With r2SCAN+rVV10, we obtain for Cs5At4Cl in Amm2, orthorhombic (spin polarisation off) a density of 5.30 g/cm³.